Computed values

* tetragonal Ga2 Se1 Si1 (I-42d, tetragonal), (110) surface plane, 8.0 Å film: LDA ionization potential 5.2 eV